Simulation summary

interstitial H in amorphous In-Ga oxide (In:Ga = 2:1) by HISS (remark: a learned potential made the glass; not checked against measurements; leaves out levels buried in the valence band; some of its traps are shallow in r2SCAN, and may ionise in a larger cell) => standard deviation over sites of the filled Kohn-Sham defect level (charge -1, as a hydroxyl beside two trapped electrons) 0.51 eV
interstitial H in amorphous InGaZnO4 (cooled at 3 K/ps) by HSE06 (remark: a learned potential made the glass; not checked against measurements; leaves out levels buried in the valence band; some of its traps are shallow in r2SCAN, and may ionise in a larger cell) => standard deviation over sites of the filled Kohn-Sham defect level (charge -1, as a hydroxyl beside two trapped electrons) 0.47 eV
interstitial H in amorphous In-Ga-Zn oxide (In:Ga:Zn = 2:1:1) by DD-PBE0 (remark: a learned potential made the glass; not checked against measurements; leaves out levels buried in the valence band; some of its traps are shallow in r2SCAN, and may ionise in a larger cell) => standard deviation over sites of the filled Kohn-Sham defect level (charge -1, as a hydroxyl beside two trapped electrons) 0.46 eV
hydrogen interstitial (H_i) in a-In-Ga-Zn-O with In:Ga:Zn = 5:1:6 by r2SCAN (remark: a learned potential made the glass; not checked against measurements; leaves out levels buried in the valence band; some of its traps are shallow in r2SCAN, and may ionise in a larger cell) => standard deviation over sites of the filled Kohn-Sham defect level (charge -1, as a hydroxyl beside two trapped electrons) 0.22 eV
V_O in a-In-Ga-O (In:Ga = 3:1) by HSE06 (remark: a learned potential made the glass; probably too shallow; leaves out levels buried in the valence band; some of its traps are shallow in r2SCAN, and may ionise in a larger cell) => standard deviation over sites of the filled Kohn-Sham defect level (charge 0) 0.34 eV
V_O in amorphous In-Ga-Zn-O (In:Ga:Zn = 2:1:2 at. ratio) by r2SCAN (remark: a learned potential made the glass; probably too shallow; leaves out levels buried in the valence band; some of its traps are shallow in r2SCAN, and may ionise in a larger cell) => standard deviation over sites of the filled Kohn-Sham defect level (charge 0) 0.28 eV
interstitial H in amorphous In-Ga-Zn oxide (In:Ga:Zn = 1:1:2) by HISS (remark: a learned potential made the glass; not checked against measurements; leaves out levels buried in the valence band; some of its traps are shallow in r2SCAN, and may ionise in a larger cell) => standard deviation over sites of the filled Kohn-Sham defect level (charge -1, as a hydroxyl beside two trapped electrons) 0.51 eV
interstitial H in amorphous In-Ga-Zn oxide (In:Ga:Zn = 3:1:2) by HSE06 (remark: a learned potential made the glass; not checked against measurements; leaves out levels buried in the valence band; some of its traps are shallow in r2SCAN, and may ionise in a larger cell) => standard deviation over sites of the filled Kohn-Sham defect level (charge -1, as a hydroxyl beside two trapped electrons) 0.36 eV